Simulation summary

We ran HSE06 on r²SCAN geometries on an O atom (bonded to 2 Ga and 1 Zn; 2.58 Å from the defect) at an O vacancy holding one H (charge -1; as H on metal; the missing O was bonded to 2 In and 1 Ga; nearest metals Ga at 1.6 Å, In at 2.1 Å, In at 2.7 Å, Ga at 3.5 Å and Ga at 3.6 Å) in amorphous InGaZnO4 (cooled at 270 K/ps) (remark: such values missed their lab check; a learned potential made the glass; it may ionize in a larger cell; metals trap two of the electrons, and in HSE06 such forms are almost never as stable as charge +1) and found that its quadrupole coupling C_Q of ¹⁷O is 5.73 MHz.